Calculated properties

crystal & case & theory & remark & reaction energy (from the separated reactants to the adsorbed products) [eV] & reaction energy (from the separated reactants to the separated products) [eV] \\
\hline
a-HfO$_2$ with an OH site density of 6.7 sites/nm² & reaction O-H* + Hf(NMe2)4 → O-Hf(NMe2)3* + HNMe2 (Hf(NMe2)4 = tetrakis(dimethylamido)hafnium) at a full inhibitor layer of benzotriazole (bound by benzotriazole + OH* → C6H4N3* + H2O; 4.2 per nm²), 1.19 nm² cell & HSE06-D3(BJ)//r2SCAN+rVV10 & not checked against measurements; a surface atom is drawn up, over an unknown barrier; one patch of a glass that a learned potential made & 1.48 & 1.44 \\